{"compound": "Si interstitial in a-W₂C", "system": "largest-void insertion with ionic relaxation, mean of the per-site values", "method": "RPBE on r2SCAN geometries", "remark": "the same calculation in r2SCAN missed its lab check; a learned potential made the glass; an estimate, as the glass settled further at some sites; the glass settled further at some sites; other atoms move most in some hops; single hops understate the barrier to diffusion", "saddle-point energy of the lowest-barrier hop relative to bulk Si [eV]": 2.15}
{"compound": "Na interstitial in a-TiB₂", "system": "largest-void insertion with ionic relaxation, mean of the per-site values", "method": "RPBE on r2SCAN geometries", "remark": "the same calculation in r2SCAN missed its lab check; a learned potential made the glass; an estimate, as the glass settled further at some sites; the glass settled further at some sites; single hops understate the barrier to diffusion", "saddle-point energy of the lowest-barrier hop relative to bulk Na [eV]": 5.21}
{"compound": "an extra Pt atom in amorphous Ta2N", "system": "relaxed from the largest voids, mean over sites", "method": "RPBE on r2SCAN geometries", "remark": "the same calculation in r2SCAN missed its lab check; a learned potential made the glass; other atoms move most in some hops; some hops don't start from their lowest state; an estimate, as the glass settled further at some sites; single hops understate the barrier to diffusion", "saddle-point energy of the lowest-barrier hop relative to bulk Pt [eV]": 1.24}